First-principles data

[r2SCAN] Hf4C2SbTe in P-6m2, B_C defect, substitution level 1/8: substitution energy = 0.46 eV
[rev-vdW-DF2] A15 Nb3Te, In_Nb defect, substitution level 1/24 (remark: doubtful: it includes the strain energy of another functional's geometry): substitution energy = 2.16 eV
[HSE06] Zr3Ti3SiAs2 in P31m, Bi_As defect, substitution level 1/6: substitution energy = 2.47 eV
[HSE06] CsUHfTe5 in Pmma: theoretical band gap = 0.00 eV
[r2SCAN] Y5Sb3 in P63/mcm, In_Sb defect, substitution level 1/12: density of states within about 0.4 eV of the Fermi level = 0.721 states/eV per atom
[HSE06] ZnO in I4cm: theoretical smallest direct gap = 2.637 eV; vs experiment: ZnO (P63mc): band gap = 3.2 eV (300 K)
[LDA] CrRh3 in Pm-3m, Mo_Cr defect, substitution level 1/8: density of states within about 0.4 eV of the Fermi level = 1.062 states/eV per atom, spin polarisation near the Fermi level = 32.69 %, net spin moment of the cell = 8.745 μB, largest spin moment on one atom = 1.716 μB
[HISS+SOC] TlCuZrSe3 in Cmcm, (110) surface, 7.4 Å film: theoretical smallest direct gap = 2.282 eV
[r2SCAN] Ir2Ni (010) in Immm, 12.9-Å-thick slab: mean distance to the nearest neighbour = 2.563 Å, distance between the film's outermost nuclei = 10.90 Å, shortest distance between two atoms = 2.487 Å
[PBEsol] MgCd2S2Te (11-20) in P3m1, 8.5-Å-thick slab: electron affinity = 3.96 eV
[N12-SX] Hf5FeSb2 in C2/c, Zn substituting for Fe, 1 in 4: density of states within about 0.4 eV of the Fermi level = 0.575 states/eV per atom
[PBEsol] Na3SeH in Pm-3m: volume = 18.2 Å³/atom
[PBEsol] Sn5GeSi2C4 in P1: volume = 18.3 Å³/atom
[PBEsol] V3Mo8 (100) in C2/m, 4.7-Å-thick slab: surface energy = 3.33 J/m2
[SOGGA] WC-type MoC, Ta_Mo defect, substitution level 1/18: density of states within about 0.4 eV of the Fermi level = 0.260 states/eV per atom
[PBEsol] Pt5AgZn6 in Cmmm: formation energy = -0.49 eV/atom